First-principles data

## Zr2SrBaO6 (100) [I-42m, tetragonal], 11.6 Å film
PBEsol results
mean NN distance: 2.138 angstrom
z_max − z_min of the slab's atomic positions: 10.68 angstrom
closest atom–atom distance: 1.927 angstrom

## BaAs2Te2Se6 (110) [P-1, triclinic], 4.3 Å film
HSE06 results
mean NN distance: 2.529 angstrom
z_max − z_min of the slab's atomic positions: 2.756 angstrom
closest atom–atom distance: 2.430 angstrom